DFT results

Formula  Symmetry  Method  Remark  Magnetic moment per atom [μB/atom]
K2LiNbO4  Amm2  DFT (r2SCAN)  -  0.00
TaVH<sub>4</sub>  No. 123  DFT (r2SCAN)  -  0.19
cobalt triantimonide (CoSb<sub>3</sub>)  No. 204  DFT (r2SCAN)  -  0.00
Na<sub>3</sub>ScAg<sub>2</sub>  No. 123  DFT (PBE)  -  0.00
SrCu<sub>4</sub>Se<sub>4</sub>  No. 166  DFT (r2SCAN)  -  0.00
SrAl<sub>2</sub>Se<sub>4</sub>  No. 66  DFT (r2SCAN)  -  0.00
Cs3VSe4  Pnma  r²SCAN+rVV10  -  0.00
SmNb<sub>17</sub>O<sub>44</sub>  No. 82  DFT (r2SCAN)  4f moments left out  0.00
ordered K<sub>0.5</sub>Na<sub>0.5</sub>SnBr<sub>3</sub>  No. 146  DFT (r2SCAN)  -  0.00
In2GeAs2  Imm2  DFT (r2SCAN)  -  0.00
Cu2CdSiS4  Pmn21  r²SCAN+rVV10  -  0.00
ZrNi<sub>2</sub>Be<sub>3</sub>  No. 191  DFT (r2SCAN)  the magnetic order is undecided  0.06
Tl3AsTe3  P1  r²SCAN+rVV10  -  0.00
Mg<sub>2</sub>AlC  No. 164  r²SCAN+rVV10  -  0.00
Y2Ir  Pbcm  DFT (r2SCAN)  -  0.00
CdTlAs  No. 156  DFT (r2SCAN)  -  0.00
RuRhSb<sub>2</sub>  No. 11  DFT (r2SCAN)  -  0.00
ordered YMg<sub>0.5</sub>Zn<sub>0.5</sub>Sn  No. 71  DFT (r2SCAN)  -  0.00
ThMn<sub>2</sub>SiAs<sub>4</sub>  No. 121  DFT (r2SCAN)  -  0.00
Be2BrF3  C2  DFT (r2SCAN)  -  0.00
FeOs  Pm-3m  DFT (r2SCAN)  -  0.00
Ti<sub>3</sub>O<sub>4</sub>F<sub>4</sub>  No. 65  DFT (r2SCAN)  -  0.00
YbPdH<sub>3</sub>  No. 221  DFT (r2SCAN)  -  0.00
LiAgMgTe2  Pmc21  r²SCAN+rVV10  -  0.00
tungsten trioxide (WO<sub>3</sub>)  No. 157  r²SCAN+U  -  0.00
Hg<sub>2</sub>Nb<sub>2</sub>O<sub>7</sub>  No. 109  DFT (r2SCAN)  -  0.00
BiZnF<sub>6</sub>  No. 83  r²SCAN+rVV10  -  0.00
U<sub>2</sub>Ru<sub>3</sub>Ga  No. 166  DFT (r2SCAN)  -  0.56
Li<sub>2</sub>PdPt  No. 160  DFT (r2SCAN)  -  0.00
CsRbAsP<sub>2</sub>  No. 69  DFT (r2SCAN)  -  0.00
InNbCl6  P312  r²SCAN+rVV10  -  0.00
mercury(I) perrhenate (HgReO<sub>4</sub>)  No. 148  r²SCAN+rVV10  -  0.00